Computed values

Calculations on HfCoGa5 (P4/mmm, No. 123) (under biaxial strain of +1% in the (001) plane, other dimensions fixed) with PW91 yield a density of states within about 0.2 eV of the Fermi level of 0.393 states/eV per atom.